Relaxed structures from a DFT study of the reaction O-WCl4* + NH3 → O-WCl3(NH2)* + HCl (co-reactant's ligand exchange; following O-H* + WCl5 → O-WCl4* + HCl; the grafted W is bonded to one O and one OH of the surface) on α-cristobalite SiO2(101) with 4.9 single silanols per nm²

They can include metastable forms and reference structures, such as a clean host or a free molecule. Learned potentials proposed many of the starting structures, and made any amorphous part.

A slab (Cl4H18NO64Si32W, net moment 1 μB), relaxed in r2SCAN+rVV10 with the first 40 atoms held:
120
Lattice="12.8567 0 0 -2.0524 12.6918 0 0 0 25" pbc="T T F"
H 7.08 2.814 6
H 3.353 5.987 6
H -0.375 9.16 6
H 8.755 12.333 6
H 1.73 0.184 6.474
H 10.859 3.357 6.474
H 7.132 6.53 6.474
H 3.405 9.703 6.474
O 5.86 1.102 7.332
O 2.133 4.275 7.332
O 11.262 7.448 7.332
O 7.535 10.621 7.332
Si 6.589 2.542 7.355
Si 2.862 5.715 7.355
Si -0.866 8.888 7.355
Si 8.264 12.061 7.355
Si 2.254 0.295 7.843
O 9.267 0.518 7.774
Si 11.383 3.467 7.843
O 5.539 3.691 7.774
Si 7.656 6.64 7.843
O 1.812 6.864 7.774
Si 3.929 9.813 7.843
O 10.941 10.037 7.774
O 0 2.816 7.898
O 9.129 5.989 7.898
O 5.402 9.162 7.898
O 1.675 12.335 7.898
Si 5.232 0.017 8.345
O 2.383 1.84 8.29
Si 1.505 3.19 8.345
O 11.512 5.013 8.29
Si 10.634 6.363 8.345
O 7.785 8.186 8.29
Si 6.907 9.536 8.345
O 4.058 11.358 8.29
O 7.806 2.577 8.414
O 4.078 5.75 8.414
O 0.351 8.923 8.414
O 9.481 12.096 8.414
Si 9.103 1.719 8.846
Si 10.774 11.238 8.848
O 10.409 2.671 8.865
Si 5.381 4.893 8.851
O 6.681 5.85 8.862
Si 1.651 8.064 8.855
O 2.95 9.024 8.864
O -0.773 12.187 8.867
O 5.249 0.624 9.845
O 1.537 3.804 9.839
O 10.667 7.01 9.821
O 6.94 10.191 9.816
O 8.877 1.138 10.332
O 10.523 10.664 10.334
O 5.216 4.318 10.351
O 1.478 7.487 10.356
O 9.278 5.301 11.231
O 5.491 8.5 11.192
Si 4.62 0.413 11.314
O 0.102 2.15 11.285
Si 0.898 3.56 11.298
Si 10.023 6.738 11.27
Si 6.276 9.914 11.253
O 1.733 11.714 11.323
O -0.112 4.772 11.639
O 8.978 7.915 11.625
O 5.248 11.106 11.611
O 3.634 1.639 11.663
Si 9.417 1.319 11.845
Si 5.728 4.542 11.873
Si 1.965 7.687 11.892
Si 11.036 10.827 11.857
O 10.88 0.657 11.987
O -0.348 10.171 11.97
O 7.195 3.916 12.108
O 3.445 7.096 12.127
O 9.569 2.876 12.243
O 5.844 6.109 12.237
Si 12.4 1.065 12.349
O 2.057 9.263 12.257
Si 1.159 10.591 12.324
O -1.661 12.381 12.279
O 5.788 0.382 12.433
O 2.061 3.57 12.425
Si 8.748 4.262 12.365
O 11.192 6.776 12.385
Si 4.994 7.475 12.354
O 7.435 9.919 12.377
O 8.383 0.555 12.823
Si 3.424 2.78 12.799
O 4.68 3.788 12.84
Si -0.351 5.913 12.767
O 0.928 6.897 12.845
Si 8.743 9.051 12.757
O 10.018 10.042 12.831
Si 5.08 12.229 12.763
O 12.556 1.763 13.81
O 8.971 4.93 13.833
O 5.225 8.185 13.799
O 1.212 11.2 13.846
H 9.878 4.906 14.171
O -0.726 5.218 14.19
H 6.127 8.161 14.15
O 8.371 8.362 14.182
O 4.909 11.531 14.223
O 3.326 2.129 14.283
H 4.822 10.569 14.267
H -0.258 4.414 14.434
H 8.807 7.536 14.416
H -0.137 1.166 14.552
H 2.505 1.688 14.551
H 4.337 0.65 15.214
H 3.459 12.178 15.309
Cl -0.607 9.323 15.512
Cl 2.722 9.332 15.636
W 1.032 10.916 15.672
N 2.587 12.513 15.733
Cl -0.593 12.687 15.775
H 4.841 0.111 16.684
Cl 1.143 11.022 17.964

A slab (Cl4H18NO64Si32W, net moment 1 μB), relaxed in r2SCAN+rVV10 with the first 40 atoms held:
120
Lattice="12.8567 0 0 -2.0524 12.6918 0 0 0 25" pbc="T T F"
H 7.08 2.814 6
H 3.353 5.987 6
H -0.375 9.16 6
H 8.755 12.333 6
H 1.73 0.184 6.474
H 10.859 3.357 6.474
H 7.132 6.53 6.474
H 3.405 9.703 6.474
O 5.86 1.102 7.332
O 2.133 4.275 7.332
O 11.262 7.448 7.332
O 7.535 10.621 7.332
Si 6.589 2.542 7.355
Si 2.862 5.715 7.355
Si -0.866 8.888 7.355
Si 8.264 12.061 7.355
Si 2.254 0.295 7.843
O 9.267 0.518 7.774
Si 11.383 3.467 7.843
O 5.539 3.691 7.774
Si 7.656 6.64 7.843
O 1.812 6.864 7.774
Si 3.929 9.813 7.843
O 10.941 10.037 7.774
O 0 2.816 7.898
O 9.129 5.989 7.898
O 5.402 9.162 7.898
O 1.675 12.335 7.898
Si 5.232 0.017 8.345
O 2.383 1.84 8.29
Si 1.505 3.19 8.345
O 11.512 5.013 8.29
Si 10.634 6.363 8.345
O 7.785 8.186 8.29
Si 6.907 9.536 8.345
O 4.058 11.358 8.29
O 7.806 2.577 8.414
O 4.078 5.75 8.414
O 0.351 8.923 8.414
O 9.481 12.096 8.414
Si 9.104 1.72 8.847
O 10.409 2.673 8.865
Si 5.378 4.892 8.851
O 6.681 5.846 8.863
Si 1.653 8.064 8.851
O 2.95 9.025 8.864
Si 10.775 11.238 8.852
O -0.772 12.187 8.865
O 5.257 0.628 9.842
O 1.529 3.822 9.832
O 10.674 6.993 9.829
O 6.934 10.192 9.816
O 8.882 1.152 10.339
O 5.19 4.305 10.344
O 1.488 7.466 10.343
O 10.533 10.679 10.346
O 0.138 2.11 11.249
O 9.275 5.279 11.235
O 5.535 8.47 11.198
Si 4.633 0.4 11.311
Si 0.904 3.535 11.288
Si 10.036 6.708 11.279
Si 6.294 9.898 11.263
O 1.757 11.696 11.308
O 9.002 7.889 11.647
O 5.254 11.073 11.646
O 3.635 1.614 11.665
O -0.142 4.71 11.673
Si 9.428 1.31 11.852
Si 5.719 4.504 11.862
Si 1.999 7.673 11.868
Si 11.055 10.83 11.871
O 10.896 0.662 11.982
O -0.328 10.173 11.966
O 7.188 3.861 12.053
O 3.474 7.075 12.105
O 5.862 6.066 12.235
O 2.082 9.246 12.223
O 9.578 2.866 12.284
Si 1.187 10.575 12.312
O -1.653 12.378 12.316
O 5.804 0.373 12.425
Si 12.417 1.065 12.354
O 2.073 3.562 12.404
Si 8.724 4.237 12.352
O 11.206 6.713 12.398
Si 5.026 7.442 12.351
O 7.469 9.913 12.369
O 8.398 0.536 12.823
Si 3.418 2.753 12.799
O 4.687 3.748 12.847
Si -0.309 5.89 12.768
O 0.96 6.882 12.822
Si 8.768 9.04 12.765
O 10.048 10.021 12.838
Si 5.089 12.217 12.78
O -0.264 1.711 13.832
O 8.882 4.924 13.824
O 5.25 8.132 13.802
O 1.27 11.158 13.836
H 12.347 2.63 13.98
H 6.155 8.149 14.145
O -0.529 5.155 14.211
O 8.385 8.353 14.19
O 3.268 2.098 14.278
H 9.729 4.795 14.264
H 4.724 10.619 14.337
O 4.922 11.562 14.257
H 8.778 7.499 14.394
H 2.418 1.697 14.516
H -0.169 5.596 14.986
H 4.265 0.64 15.235
H 3.441 12.226 15.341
Cl -0.474 9.155 15.448
Cl 2.853 9.333 15.59
W 1.07 10.856 15.662
Cl -0.605 12.493 15.771
N 2.549 12.516 15.754
H 4.775 0.116 16.71
Cl 1.218 10.87 17.956

A slab (Cl4H18NO64Si32W, net moment 1 μB), relaxed in r2SCAN+rVV10 with the first 40 atoms held:
120
Lattice="12.8567 0 0 -2.0524 12.6918 0 0 0 25" pbc="T T F"
H 7.08 2.814 6
H 3.353 5.987 6
H -0.375 9.16 6
H 8.755 12.333 6
H 1.73 0.184 6.474
H 10.859 3.357 6.474
H 7.132 6.53 6.474
H 3.405 9.703 6.474
O 5.86 1.102 7.332
O 2.133 4.275 7.332
O 11.262 7.448 7.332
O 7.535 10.621 7.332
Si 6.589 2.542 7.355
Si 2.862 5.715 7.355
Si -0.866 8.888 7.355
Si 8.264 12.061 7.355
Si 2.254 0.295 7.843
O 9.267 0.518 7.774
Si 11.383 3.467 7.843
O 5.539 3.691 7.774
Si 7.656 6.64 7.843
O 1.812 6.864 7.774
Si 3.929 9.813 7.843
O 10.941 10.037 7.774
O 0 2.816 7.898
O 9.129 5.989 7.898
O 5.402 9.162 7.898
O 1.675 12.335 7.898
Si 5.232 0.017 8.345
O 2.383 1.84 8.29
Si 1.505 3.19 8.345
O 11.512 5.013 8.29
Si 10.634 6.363 8.345
O 7.785 8.186 8.29
Si 6.907 9.536 8.345
O 4.058 11.358 8.29
O 7.806 2.577 8.414
O 4.078 5.75 8.414
O 0.351 8.923 8.414
O 9.481 12.096 8.414
Si 9.103 1.721 8.844
Si 5.379 4.891 8.85
Si 10.774 11.24 8.849
O 10.41 2.671 8.865
O 6.681 5.847 8.863
Si 1.652 8.064 8.85
O 2.951 9.023 8.865
O -0.772 12.187 8.867
O 5.27 0.62 9.847
O 1.525 3.806 9.839
O 10.684 7 9.826
O 6.933 10.18 9.822
O 8.877 1.152 10.332
O 5.194 4.297 10.339
O 1.471 7.476 10.345
O 10.526 10.688 10.346
O 9.307 5.256 11.207
O 5.545 8.471 11.234
Si 4.665 0.37 11.322
O 0.191 2.073 11.299
Si 0.933 3.513 11.307
Si 10.053 6.691 11.273
Si 6.303 9.9 11.28
O 1.788 11.662 11.291
O 3.661 1.578 11.686
O -0.132 4.666 11.7
O 9.005 7.855 11.65
O 5.28 11.085 11.659
Si 9.44 1.302 11.838
O 10.91 0.641 11.931
Si 5.743 4.494 11.85
Si 2.002 7.65 11.866
O -0.315 10.165 11.936
Si 11.057 10.797 11.866
O 7.215 3.852 12.022
O 3.477 7.042 12.06
O 5.876 6.055 12.223
O 9.611 2.856 12.271
Si 8.75 4.223 12.329
O 2.081 9.217 12.266
Si 1.198 10.557 12.299
Si 12.412 1.031 12.366
O 2.114 3.556 12.405
O 11.226 6.694 12.388
Si 5.019 7.419 12.356
O 7.494 9.898 12.371
O -1.666 12.33 12.386
O 5.815 0.328 12.453
O 8.424 0.545 12.822
Si 3.449 2.735 12.805
O 4.725 3.725 12.84
Si -0.299 5.863 12.776
O 0.978 6.843 12.821
Si 8.773 9.004 12.77
O 10.067 9.976 12.837
Si 5.124 12.208 12.826
O 8.901 4.925 13.796
O 5.16 8.055 13.836
O 1.282 11.186 13.815
O 12.521 1.625 13.875
H 12.402 2.568 14.028
O -0.528 5.146 14.227
H 6.046 8.205 14.187
O 8.412 8.32 14.198
O 3.156 2.105 14.269
H 9.737 4.779 14.251
O 5.112 11.577 14.301
H 8.725 7.422 14.35
H 4.464 10.925 14.588
H 3.874 1.675 14.759
H -1.265 12.061 14.846
H 1.893 0.575 14.92
H -0.198 5.614 14.999
Cl -0.422 9.205 15.217
N -0.493 12.425 15.399
W 1.135 10.918 15.645
Cl 2.87 9.42 15.806
Cl 4.622 0.033 16.108
H 1.174 0.028 16.29
Cl 0.475 10.896 17.846

A slab (Cl4H18NO64Si32W, net moment 1 μB), relaxed in r2SCAN+rVV10 with the first 40 atoms held:
120
Lattice="12.8567 0 0 -2.0524 12.6918 0 0 0 25" pbc="T T F"
H 7.08 2.814 6
H 3.353 5.987 6
H -0.375 9.16 6
H 8.755 12.333 6
H 1.73 0.184 6.474
H 10.859 3.357 6.474
H 7.132 6.53 6.474
H 3.405 9.703 6.474
O 5.86 1.102 7.332
O 2.133 4.275 7.332
O 11.262 7.448 7.332
O 7.535 10.621 7.332
Si 6.589 2.542 7.355
Si 2.862 5.715 7.355
Si -0.866 8.888 7.355
Si 8.264 12.061 7.355
Si 2.254 0.294 7.843
O 9.266 0.518 7.774
Si 11.383 3.467 7.843
O 5.539 3.691 7.774
Si 7.656 6.64 7.843
O 1.812 6.864 7.774
Si 3.929 9.813 7.843
O 10.942 10.037 7.774
O 0 2.816 7.898
O 9.129 5.989 7.898
O 5.402 9.162 7.898
O 1.675 12.335 7.898
Si 5.232 0.017 8.345
O 2.383 1.84 8.29
Si 1.505 3.19 8.345
O 11.512 5.013 8.29
Si 10.634 6.363 8.345
O 7.785 8.186 8.29
Si 6.907 9.536 8.345
O 4.058 11.358 8.29
O 7.806 2.577 8.414
O 4.078 5.75 8.414
O 0.351 8.923 8.414
O 9.48 12.096 8.414
Si 9.104 1.721 8.845
Si 5.377 4.891 8.848
Si 10.775 11.24 8.848
O 10.411 2.672 8.866
O 6.681 5.844 8.864
Si 1.652 8.064 8.85
O 2.951 9.024 8.865
O -0.772 12.187 8.868
O 5.275 0.621 9.846
O 1.53 3.811 9.836
O 10.683 6.99 9.832
O 6.935 10.18 9.822
O 8.882 1.154 10.335
O 5.172 4.295 10.333
O 1.476 7.476 10.344
O 10.53 10.689 10.347
O 9.303 5.265 11.237
O 5.57 8.458 11.239
Si 4.674 0.366 11.321
O 0.2 2.077 11.295
Si 0.943 3.517 11.306
Si 10.067 6.691 11.29
Si 6.314 9.894 11.283
O 1.801 11.656 11.289
O 3.664 1.569 11.689
O -0.122 4.667 11.703
O 9.028 7.864 11.667
O 5.282 11.07 11.666
Si 9.447 1.297 11.841
Si 5.744 4.478 11.836
O 10.92 0.644 11.93
Si 2.016 7.647 11.863
O -0.305 10.166 11.931
Si 11.07 10.804 11.863
O 7.214 3.822 11.963
O 3.492 7.038 12.049
O 5.888 6.036 12.219
O 9.606 2.848 12.292
Si 8.735 4.21 12.328
O 2.095 9.213 12.264
Si 1.21 10.551 12.294
Si 12.424 1.036 12.362
O 2.127 3.556 12.401
O 11.246 6.695 12.398
Si 5.035 7.403 12.354
O 7.507 9.904 12.372
O -1.65 12.338 12.378
O 5.825 0.325 12.451
O 8.437 0.527 12.822
Si 3.456 2.728 12.804
O 4.739 3.71 12.841
Si -0.281 5.86 12.786
O 0.996 6.843 12.821
Si 8.79 9.018 12.778
O 10.082 9.993 12.843
Si 5.129 12.2 12.827
O 8.847 4.912 13.797
O 5.171 8.031 13.838
O 1.288 11.177 13.813
O 12.529 1.631 13.871
H -0.413 2.579 14.019
O -0.471 5.138 14.237
H 6.056 8.182 14.191
O 8.425 8.352 14.214
O 3.156 2.1 14.267
O 5.111 11.578 14.306
H 9.442 4.504 14.429
H 8.818 7.499 14.42
H 4.451 10.941 14.6
H 3.871 1.666 14.758
H 1.879 0.55 14.885
H -1.286 12.038 14.878
H -0.157 5.624 15.004
Cl -0.417 9.197 15.213
N -0.495 12.414 15.395
W 1.135 10.909 15.641
Cl 2.872 9.415 15.81
Cl 4.618 0.025 16.109
H 1.203 0.043 16.29
Cl 0.469 10.889 17.84

A slab (Cl4H15O64Si32W, net moment 1 μB), relaxed in r2SCAN+rVV10 with the first 40 atoms held:
116
Lattice="12.8567 0 0 -2.0524 12.6918 0 0 0 25" pbc="T T F"
H 7.08 2.814 6
H 3.353 5.987 6
H -0.375 9.16 6
H 8.755 12.333 6
H 1.73 0.184 6.474
H 10.859 3.357 6.474
H 7.132 6.53 6.474
H 3.405 9.703 6.474
O 5.86 1.102 7.332
O 2.133 4.275 7.332
O 11.262 7.448 7.332
O 7.535 10.621 7.332
Si 6.589 2.542 7.355
Si 2.862 5.715 7.355
Si -0.866 8.888 7.355
Si 8.264 12.061 7.355
Si 2.254 0.294 7.843
O 9.266 0.518 7.774
Si 11.383 3.467 7.843
O 5.539 3.691 7.774
Si 7.656 6.64 7.843
O 1.812 6.864 7.774
Si 3.929 9.813 7.843
O 10.942 10.037 7.774
O 0 2.816 7.898
O 9.129 5.989 7.898
O 5.402 9.162 7.898
O 1.675 12.335 7.898
Si 5.232 0.017 8.345
O 2.383 1.84 8.29
Si 1.505 3.19 8.345
O 11.512 5.013 8.29
Si 10.634 6.363 8.345
O 7.785 8.186 8.29
Si 6.907 9.536 8.345
O 4.058 11.358 8.29
O 7.806 2.577 8.414
O 4.078 5.75 8.414
O 0.351 8.923 8.414
O 9.48 12.096 8.414
Si 1.648 8.063 8.848
Si 10.776 11.24 8.843
Si 9.108 1.718 8.855
O 10.408 2.675 8.863
Si 5.377 4.893 8.857
O 6.68 5.847 8.864
O 2.949 9.022 8.867
O -0.77 12.186 8.867
O 5.254 0.639 9.84
O 1.534 3.837 9.819
O 10.645 7.005 9.825
O 6.956 10.16 9.827
O 1.432 7.487 10.342
O 10.542 10.669 10.332
O 8.941 1.133 10.351
O 5.182 4.333 10.36
O 0.148 2.119 11.231
Si 4.649 0.4 11.313
Si 0.89 3.558 11.267
O 9.263 5.323 11.281
Si 10.02 6.753 11.292
O 5.502 8.5 11.258
Si 6.315 9.901 11.279
O 1.813 11.661 11.292
O -0.152 4.733 11.629
O 5.3 11.115 11.603
O 3.62 1.578 11.695
O 8.998 7.945 11.66
Si 11.071 10.845 11.845
Si 9.449 1.337 11.879
Si 5.701 4.519 11.887
Si 1.961 7.62 11.863
O 3.442 7.02 12.014
O -0.31 10.175 11.954
O 10.927 0.721 12.102
O 7.171 3.885 12.062
O 9.557 2.899 12.257
O 5.814 6.075 12.305
O 2.075 9.193 12.284
Si 1.212 10.538 12.259
O -1.595 12.395 12.258
O 5.817 0.379 12.426
Si 12.473 1.085 12.368
O 2.068 3.592 12.37
Si 8.706 4.267 12.384
O 11.219 6.781 12.376
Si 4.965 7.443 12.369
O 7.465 9.904 12.409
O 8.41 0.548 12.835
Si 3.382 2.755 12.793
Si -0.36 5.875 12.764
O 0.947 6.831 12.835
Si 8.801 9.077 12.811
O 10.066 10.085 12.836
Si 5.107 12.22 12.765
O 4.672 3.723 12.85
O -0.169 1.761 13.834
O 1.315 11.195 13.796
O 8.81 4.896 13.871
O 5.153 8.06 13.857
H 5.002 9 14.016
O 4.919 11.37 14.136
H 0.728 1.732 14.194
O 2.981 2.139 14.238
H 9.688 5.077 14.227
O -0.72 5.19 14.191
O 8.689 8.452 14.291
H -0.374 4.31 14.369
H 7.931 7.895 14.489
H 3.629 1.668 14.781
H 4.508 11.803 14.896
Cl -0.404 9.318 15.36
W 1.109 11.023 15.574
Cl 4.725 0.087 15.998
Cl -0.439 12.279 16.617
Cl 2.473 9.67 16.741

A slab (Cl3H17NO64Si32W, net moment 1 μB), relaxed in r2SCAN+rVV10 with the first 40 atoms held:
118
Lattice="12.8567 0 0 -2.0524 12.6918 0 0 0 25" pbc="T T F"
H 7.08 2.814 6
H 3.353 5.987 6
H -0.375 9.16 6
H 8.755 12.333 6
H 1.73 0.184 6.474
H 10.859 3.357 6.474
H 7.132 6.53 6.474
H 3.405 9.703 6.474
O 5.86 1.102 7.332
O 2.133 4.275 7.332
O 11.262 7.448 7.332
O 7.535 10.621 7.332
Si 6.589 2.542 7.355
Si 2.862 5.715 7.355
Si -0.866 8.888 7.355
Si 8.264 12.061 7.355
Si 2.254 0.294 7.843
O 9.266 0.518 7.774
Si 11.383 3.467 7.843
O 5.539 3.691 7.774
Si 7.656 6.64 7.843
O 1.812 6.864 7.774
Si 3.929 9.813 7.843
O 10.942 10.037 7.774
O 0 2.816 7.898
O 9.129 5.989 7.898
O 5.402 9.162 7.898
O 1.675 12.335 7.898
Si 5.232 0.017 8.345
O 2.383 1.84 8.29
Si 1.505 3.19 8.345
O 11.512 5.013 8.29
Si 10.634 6.363 8.345
O 7.785 8.186 8.29
Si 6.907 9.536 8.345
O 4.058 11.358 8.29
O 7.806 2.577 8.414
O 4.078 5.75 8.414
O 0.351 8.923 8.414
O 9.48 12.096 8.414
Si 9.106 1.721 8.846
Si 5.38 4.893 8.849
Si 10.772 11.238 8.847
O 10.409 2.674 8.863
O 6.679 5.851 8.862
Si 1.65 8.063 8.854
O 2.949 9.024 8.866
O -0.771 12.182 8.869
O 1.555 3.808 9.835
O 10.685 7.019 9.816
O 6.91 10.185 9.824
O 5.256 0.605 9.852
O 8.905 1.147 10.338
O 5.214 4.3 10.34
O 10.498 10.675 10.335
O 1.468 7.486 10.355
O 9.265 5.316 11.196
Si 4.642 0.403 11.327
O 0.159 2.108 11.259
Si 0.921 3.536 11.291
Si 10.032 6.738 11.258
O 5.48 8.533 11.26
Si 6.28 9.941 11.288
O 1.76 11.694 11.364
O -0.116 4.729 11.626
O 8.998 7.921 11.613
O 3.649 1.627 11.658
O 5.283 11.147 11.682
Si 9.451 1.354 11.847
Si 11.033 10.818 11.849
Si 5.736 4.535 11.855
Si 1.963 7.65 11.889
O -0.351 10.145 11.91
O 10.912 0.692 12.005
O 7.205 3.907 12.086
O 3.443 7.06 12.106
O 9.609 2.917 12.224
O 5.856 6.105 12.196
Si 8.752 4.28 12.338
O 2.044 9.223 12.292
Si 1.146 10.549 12.303
O -1.641 12.361 12.3
Si 12.442 1.062 12.361
O 2.08 3.573 12.421
O 11.198 6.742 12.38
Si 4.986 7.455 12.371
O 7.47 9.928 12.38
O 5.795 0.392 12.456
O 8.405 0.63 12.831
Si 3.434 2.772 12.791
O 4.694 3.782 12.83
Si -0.353 5.864 12.756
O 0.925 6.856 12.84
Si 8.761 9.04 12.761
O 10.049 10.02 12.849
Si 5.115 12.288 12.828
O -0.263 1.771 13.814
O 8.963 4.972 13.8
O 5.157 8.071 13.858
O 1.118 11.125 13.853
H 9.86 4.92 14.158
O -0.717 5.158 14.176
H 6.056 8.19 14.191
O 8.407 8.32 14.174
O 3.199 2.114 14.255
H 8.722 7.419 14.306
O 5.047 11.701 14.325
H -0.317 4.3 14.358
H 0.294 1.323 14.464
H 4.505 10.931 14.54
H 3.894 1.542 14.595
W 1.068 11.054 15.675
Cl 2.985 9.739 15.792
Cl -0.829 12.405 15.883
N 2.054 12.471 16.483
H 3.036 12.392 16.717
H 3.669 0.631 16.813
Cl 0.051 9.543 17.03
